r²SCAN, on the structure from r²SCAN+rVV10 run on ordered K₀.₅Li₀.₅BeF₃ [I4₁/a, No. 88] finished: electronic permittivity in r2SCAN = 1.78
r²SCAN, on the structure from HSE06 run on LuNaO₆Ti₂ [R3, No. 146] finished: electronic permittivity in r2SCAN = 4.49
r²SCAN, on the structure from HSE06 run on F₄HgIn [P-1, No. 2] finished: electronic permittivity in r2SCAN = 2.56
r²SCAN, on the structure from r²SCAN run on As₄LiPa₇S₁₂ [P1, No. 1] finished: electronic permittivity in r2SCAN = 13.31
r²SCAN, on the structure from HSE06 run on LuNaO₂ [R-3m, No. 166] finished: electronic permittivity in r2SCAN = 3.42
r²SCAN, on the structure from HSE06 run on BiLiNb₂O₇ [Aem2, No. 39] finished: electronic permittivity in r2SCAN = 4.50
r²SCAN, on the structure from r²SCAN+rVV10 run on Cs₂Te₃ [Cmc2₁, No. 36] finished: electronic permittivity in r2SCAN = 7.49